## α-Mg
DFT (r2SCAN) results
phonon-limited resistivity along the most conductive direction at 300 K: 3.68 μΩ·cm